DFT results

With r2SCAN meta-GGA, we obtain for the recoil ejection of OH from the surface of HF-modified a-HfO2 (2.5 HF per nm² added to the bare surface) (OH with 3 O-Hf bonds to the surface given a translational kick straight out along the normal, its O starting 1.76 Å under the highest atom, in a 1.19 nm² cell at 0 K) (remark: a learned potential made the glass) a mean O-Hf bond length between it and the substrate before the kick of 2.37 Å, an O-H bond length within the group before the kick of 0.97 Å, a total Bader charge of the group before recoil of -0.71 e, a net Bader charge of the kicked oxygen atom prior to recoil of -1.35 e and an average net atomic charge (Bader) per Hf atom bonded to it before the recoil is applied of 2.65 e.